Simulation summary

1. Mn2Bi3 in No. 72: r2SCAN net magnetic moment 1.41 μB per atom
2. manganese ferrite in No. 63: r2SCAN+U net magnetic moment 0.00 μB per atom [observed: MnFe2O4 (spinel, Fd-3m): saturation moment per atom 0.657 μB]
3. K2AlCrF6 in Fm-3m: r2SCAN+U net magnetic moment 0.50 μB per atom
4. KPt2S3 in No. 166: PBE net magnetic moment 0.00 μB per atom
5. BaFe4S7 in Cm: r2SCAN net magnetic moment 0.00 μB per atom
6. NiHAsO4·H2O in No. 36: r2SCAN+U net magnetic moment 0.00 μB per atom
7. DyRh2In in No. 225: PBE (remark: 4f moments left out) net magnetic moment 0.00 μB per atom
8. chromium(II) fluoride in No. 14: r2SCANh net magnetic moment 1.33 μB per atom